formula  space group  case  method  remark  result
Sb6S4Te5  C2/m  sheet, 2 layers  r2SCAN+D3(BJ)  -  electron affinity 4.66 eV
In5AlP6  Pmm2  Ge substituting for In (site 2 of 3), 1 in 10  r²SCAN  -  lattice constant a 4.113 Å; lattice constant b 12.38 Å; lattice constant c 5.786 Å; mean distance from the doped site to its 4 nearest neighbours 2.440 Å; change in volume per atom -0.770 %
HfPdAu<sub>2</sub>  Pmmn  (001) slab, 5.0 Å thick film  MS0  doubtful: it includes the strain energy of another functional's geometry  surface energy 1.35 J/m²
Fe<sub>2</sub>Pt<sub>2</sub>PdNi  Cm  (010) slab, 7.6 Å thick film  HSE  -  work function 4.62 eV
Ca<sub>2</sub>NH  R-3m  (11-20) slab, 14.1 Å thick film  BEEF-vdW  -  electron affinity 2.20 eV
NiSe  P-3m1  -  HSE  -  calculated band gap 0.00 eV
anti-ReO3 Cu<sub>3</sub>N  -  vanadium replacing Cu, substitution level 1/24  r²SCAN  doubtful: the run may have ended in a false, metastable or unconverged electronic or spin state  substitution energy 0.09 eV
Co6BPb2  Fm-3m  -  GGA-PBEsol  -  bulk modulus 194 GPa